First-principles data

crystal & system & functional & result \\
\hline
isolated S⁰–Cr⁰ atom pair & lowest electronic state found, unrestricted calculation & scalar-relativistic r2SCAN & ⟨S²⟩ value at R = 0.2 Å 2.02; ⟨S²⟩ value at R = 0.25 Å 0.00; ⟨S²⟩ value at R = 0.3 Å 0.00; ⟨S²⟩ value at R = 0.35 Å 0.00; ⟨S²⟩ value at R = 0.4 Å 2.00; ⟨S²⟩ value at R = 0.45 Å 2.01 \\
isolated Be⁰–O⁰ atom pair & lowest electronic state found, unrestricted calculation & scalar-relativistic r2SCAN & ⟨S²⟩ value at R = 0.6 Å 0.71; ⟨S²⟩ value at R = 0.7 Å 0.56; ⟨S²⟩ value at R = 0.8 Å 0.11; ⟨S²⟩ value at R = 0.9 Å 0.00; ⟨S²⟩ value at R = 1 Å 0.00; ⟨S²⟩ value at R = 1.1 Å 0.00 \\
an isolated pair of neutral Ca and Rh atoms & lowest electronic state found, spin-unrestricted & scalar-relativistic r2SCAN & ⟨S²⟩ value at R = 0.6 Å 0.76; ⟨S²⟩ value at R = 0.7 Å 0.75; ⟨S²⟩ value at R = 0.8 Å 0.75; ⟨S²⟩ value at R = 0.9 Å 0.75; ⟨S²⟩ value at R = 1 Å 0.75; ⟨S²⟩ value at R = 1.1 Å 0.75 \\
isolated P⁰–As⁰ atom pair & lowest electronic state found, unrestricted calculation & scalar-relativistic r2SCAN & ⟨S²⟩ value at R = 0.5 Å 2.00; ⟨S²⟩ value at R = 0.6 Å 2.00; ⟨S²⟩ value at R = 0.7 Å 0.00; ⟨S²⟩ value at R = 0.8 Å 0.00; ⟨S²⟩ value at R = 0.9 Å 0.00; ⟨S²⟩ value at R = 1 Å 0.00 \\
isolated Cl⁰–Br⁰ atom pair & lowest electronic state found, unrestricted calculation & scalar-relativistic r2SCAN & ⟨S²⟩ value at R = 1.8 Å 0.00; ⟨S²⟩ value at R = 2 Å 0.00 \\
isolated Mg⁰–Sn⁰ atom pair & lowest electronic state found, unrestricted calculation & scalar-relativistic r2SCAN & ⟨S²⟩ value at R = 0.2 Å 2.01; ⟨S²⟩ value at R = 0.25 Å 2.01; ⟨S²⟩ value at R = 0.3 Å 2.00; ⟨S²⟩ value at R = 0.35 Å 0.00; ⟨S²⟩ value at R = 0.4 Å 0.00; ⟨S²⟩ value at R = 0.45 Å 0.00 \\
isolated Br⁰–Pt⁰ atom pair & lowest electronic state found, unrestricted calculation & scalar-relativistic r2SCAN & ⟨S²⟩ value at R = 0.8 Å 0.75; ⟨S²⟩ value at R = 0.9 Å 0.75; ⟨S²⟩ value at R = 1 Å 0.75; ⟨S²⟩ value at R = 1.1 Å 0.75; ⟨S²⟩ value at R = 1.2 Å 0.75; ⟨S²⟩ value at R = 1.3 Å 0.76 \\
isolated Sc⁰–Bi⁰ atom pair & lowest electronic state found, unrestricted calculation & scalar-relativistic r2SCAN & ⟨S²⟩ value at R = 0.3 Å 0.00; ⟨S²⟩ value at R = 0.35 Å 0.00; ⟨S²⟩ value at R = 0.4 Å 0.00; ⟨S²⟩ value at R = 0.45 Å 0.00; ⟨S²⟩ value at R = 0.5 Å 0.00; ⟨S²⟩ value at R = 0.6 Å 2.02 \\
isolated Ca⁰–Sr⁰ atom pair & lowest electronic state found, unrestricted calculation & scalar-relativistic r2SCAN & ⟨S²⟩ value at R = 0.6 Å 0.00; ⟨S²⟩ value at R = 0.7 Å 2.00; ⟨S²⟩ value at R = 0.8 Å 2.01; ⟨S²⟩ value at R = 0.9 Å 6.01; ⟨S²⟩ value at R = 1 Å 6.02; ⟨S²⟩ value at R = 1.1 Å 6.01 \\
isolated system of two neutral vanadium atoms & lowest electronic state found, unrestricted calculation & scalar-relativistic r2SCAN & ⟨S²⟩ value at R = 0.5 Å 2.01; ⟨S²⟩ value at R = 0.6 Å 0.00; ⟨S²⟩ value at R = 0.7 Å 2.00; ⟨S²⟩ value at R = 0.8 Å 0.00; ⟨S²⟩ value at R = 0.9 Å 0.00; ⟨S²⟩ value at R = 1 Å 0.00 \\
isolated Cs⁰–W⁰ atom pair & lowest electronic state found, unrestricted calculation & scalar-relativistic r2SCAN & ⟨S²⟩ value at R = 2.6 Å 8.82; ⟨S²⟩ value at R = 2.8 Å 8.83 \\
isolated Ga⁰–In⁰ atom pair & lowest electronic state found, unrestricted calculation & scalar-relativistic r2SCAN & ⟨S²⟩ value at R = 0.7 Å 0.00; ⟨S²⟩ value at R = 0.8 Å 0.00; ⟨S²⟩ value at R = 0.9 Å 0.00; ⟨S²⟩ value at R = 1 Å 2.01; ⟨S²⟩ value at R = 1.1 Å 2.01; ⟨S²⟩ value at R = 1.2 Å 2.01 \\
isolated K⁰–In⁰ atom pair & lowest electronic state found, unrestricted calculation & scalar-relativistic r2SCAN & ⟨S²⟩ value at R = 0.25 Å 0.00; ⟨S²⟩ value at R = 0.3 Å 0.00; ⟨S²⟩ value at R = 0.35 Å 0.00; ⟨S²⟩ value at R = 0.4 Å 0.00; ⟨S²⟩ value at R = 0.45 Å 2.01; ⟨S²⟩ value at R = 0.5 Å 6.01 \\
isolated Se⁰–Ir⁰ atom pair & lowest electronic state found, unrestricted calculation & scalar-relativistic r2SCAN & ⟨S²⟩ value at R = 0.35 Å 0.79; ⟨S²⟩ value at R = 0.4 Å 0.77; ⟨S²⟩ value at R = 0.45 Å 0.77; ⟨S²⟩ value at R = 0.5 Å 0.76; ⟨S²⟩ value at R = 0.6 Å 0.76; ⟨S²⟩ value at R = 0.7 Å 0.76 \\
isolated S⁰–Sb⁰ atom pair & lowest electronic state found, unrestricted calculation & scalar-relativistic r2SCAN & ⟨S²⟩ value at R = 0.6 Å 0.79; ⟨S²⟩ value at R = 0.7 Å 0.76; ⟨S²⟩ value at R = 0.8 Å 0.76; ⟨S²⟩ value at R = 0.9 Å 0.76; ⟨S²⟩ value at R = 1 Å 0.76; ⟨S²⟩ value at R = 1.1 Å 0.76 \\
isolated B⁰–O⁰ atom pair & lowest electronic state found, unrestricted calculation & scalar-relativistic r2SCAN & ⟨S²⟩ value at R = 0.05 Å 0.77; ⟨S²⟩ value at R = 0.07 Å 0.77; ⟨S²⟩ value at R = 0.1 Å 0.75; ⟨S²⟩ value at R = 0.125 Å 0.75; ⟨S²⟩ value at R = 0.15 Å 0.75; ⟨S²⟩ value at R = 0.2 Å 0.75 \\
isolated Zr⁰–Pd⁰ atom pair & lowest electronic state found, unrestricted calculation & scalar-relativistic r2SCAN & ⟨S²⟩ value at R = 0.7 Å 2.35; ⟨S²⟩ value at R = 0.8 Å 2.03; ⟨S²⟩ value at R = 0.9 Å 2.03; ⟨S²⟩ value at R = 1 Å 2.03; ⟨S²⟩ value at R = 1.1 Å 2.02; ⟨S²⟩ value at R = 1.2 Å 2.06 \\
isolated Ta⁰–W⁰ atom pair & lowest electronic state found, unrestricted calculation & scalar-relativistic r2SCAN & ⟨S²⟩ value at R = 0.45 Å 1.77; ⟨S²⟩ value at R = 0.5 Å 1.76; ⟨S²⟩ value at R = 0.6 Å 0.75; ⟨S²⟩ value at R = 0.7 Å 0.75; ⟨S²⟩ value at R = 0.8 Å 0.76; ⟨S²⟩ value at R = 0.9 Å 0.75 \\
isolated He⁰–Te⁰ atom pair & lowest electronic state found, unrestricted calculation & scalar-relativistic r2SCAN & ⟨S²⟩ value at R = 0.35 Å 0.00; ⟨S²⟩ value at R = 0.4 Å 0.00; ⟨S²⟩ value at R = 0.45 Å 0.00; ⟨S²⟩ value at R = 0.5 Å 0.00; ⟨S²⟩ value at R = 0.6 Å 0.00; ⟨S²⟩ value at R = 0.7 Å 0.00 \\
isolated As⁰–W⁰ atom pair & lowest electronic state found, unrestricted calculation & scalar-relativistic r2SCAN & ⟨S²⟩ value at R = 0.35 Å 0.75; ⟨S²⟩ value at R = 0.4 Å 0.75; ⟨S²⟩ value at R = 0.45 Å 0.76; ⟨S²⟩ value at R = 0.5 Å 0.75; ⟨S²⟩ value at R = 0.6 Å 0.75; ⟨S²⟩ value at R = 0.7 Å 0.75 \\
an isolated pair of neutral Be and Bi atoms & lowest electronic state found, spin-unrestricted & scalar-relativistic r2SCAN & ⟨S²⟩ value at R = 1 Å 0.77; ⟨S²⟩ value at R = 1.1 Å 0.77; ⟨S²⟩ value at R = 1.2 Å 0.77; ⟨S²⟩ value at R = 1.3 Å 0.77; ⟨S²⟩ value at R = 1.4 Å 0.77; ⟨S²⟩ value at R = 1.5 Å 0.76 \\
isolated Nb⁰–Pt⁰ atom pair & lowest electronic state found, unrestricted calculation & scalar-relativistic r2SCAN & ⟨S²⟩ value at R = 0.35 Å 0.75; ⟨S²⟩ value at R = 0.4 Å 0.75; ⟨S²⟩ value at R = 0.45 Å 3.76; ⟨S²⟩ value at R = 0.5 Å 8.75; ⟨S²⟩ value at R = 0.6 Å 8.75; ⟨S²⟩ value at R = 0.7 Å 3.88 \\
isolated Sn⁰–Au⁰ atom pair & lowest electronic state found, unrestricted calculation & scalar-relativistic r2SCAN & ⟨S²⟩ value at R = 0.4 Å 0.76; ⟨S²⟩ value at R = 0.45 Å 0.75; ⟨S²⟩ value at R = 0.5 Å 0.75; ⟨S²⟩ value at R = 0.6 Å 1.76; ⟨S²⟩ value at R = 0.7 Å 0.76; ⟨S²⟩ value at R = 0.8 Å 0.75 \\
isolated Ar⁰–Sr⁰ atom pair & lowest electronic state found, unrestricted calculation & scalar-relativistic r2SCAN & ⟨S²⟩ value at R = 0.25 Å 0.00; ⟨S²⟩ value at R = 0.3 Å 0.00; ⟨S²⟩ value at R = 0.35 Å 0.00; ⟨S²⟩ value at R = 0.4 Å 2.00; ⟨S²⟩ value at R = 0.45 Å 0.00; ⟨S²⟩ value at R = 0.5 Å 0.00 \\